* demartinite (F₆K₂Si), (101̄0) surface plane, terminated by a half layer of K over F, from the bulk band edges: DFT (r2SCAN) electron affinity χ -0.9 eV
* Sr6YGa(BO3)6 (R-3), (11-20) surface, ending in SrO over Sr, from the bulk band edges: DFT (r2SCAN) electron affinity χ -1.1 eV
* Bi₆O₁₂W(101̄0) surface (R3̄), terminated by Bi over BiO (out of BiO₂), a half layer of O, O (out of BiO₂) and BiO₂, from the bulk band edges: DFT (r2SCAN) electron affinity χ 2.0 eV
* Ag2ZnFeF7 (Imma), (101) surface, ending in 2 F over F, from the bulk band edges: r²SCAN+U electron affinity χ 5.0 eV
* zinc-blende GaAs (F-43m), (100) surface, ending in half a plane of Ga over As, from the bulk band edges: DFT (r2SCAN) electron affinity χ 3.8 eV; vs observed: electron affinity = 4 eV (single crystal, (100) face, photoemission yield spectroscopy)
* Sr2(O2)F2 (C2/m), (11-1) surface, ending in F over O, from the bulk band edges: DFT (r2SCAN) electron affinity χ 1.2 eV
* C₈H₈CoN₄O₂S₂(001) surface (P2₁/c), terminated by HO over H, from the bulk band edges: r²SCAN+rVV10 electron affinity χ 4.2 eV
* BaFO₅SeV(010) surface (Pbca), terminated by F over Ba, from the bulk band edges: hybrid DFT (HSE06) electron affinity χ 2.4 eV
* CuLuO₂(112̄0) surface (P6₃/mmc), terminated by CuLuO2 over CuLuO2, from the bulk band edges: DFT (r2SCAN) electron affinity χ 1.6 eV
* C₁₆H₁₂CdCl₂N₄O₂(100) surface (C2/c), terminated by H over H and C, from the bulk band edges: hybrid DFT (HSE06) electron affinity χ 2.3 eV
* RbSb₂(001) surface (C2/m), terminated by Sb over Rb, from the bulk band edges: hybrid DFT (HSE06) electron affinity χ 2.7 eV
* GeO₃Zn ilmenite(101̄4) surface, terminated by O over 2 O, from the bulk band edges: DFT (r2SCAN) electron affinity χ 4.8 eV
* Ge₂Mg₆Si(110) surface (Immm), terminated by 3 Mg over Ge₂Si, from the bulk band edges: hybrid DFT (HSE06) electron affinity χ 2.8 eV
* mangangordonite (MnAl₂(PO₄)₂(OH)₂·8H₂O), (103̄) surface plane, terminated by 2 O over O₂H₆, from the bulk band edges: hybrid DFT (HSE06) electron affinity χ 1.6 eV
* BiO₆Ru₂(0001) surface (P3̄1m), terminated by a half layer of Bi over 3 O, from the bulk band edges: hybrid DFT (HSE06) electron affinity χ 3.8 eV
* Ca₂N₃V(001) surface (C2/c), terminated by N over Ca, from the bulk band edges: hybrid DFT (HSE06) electron affinity χ 2.4 eV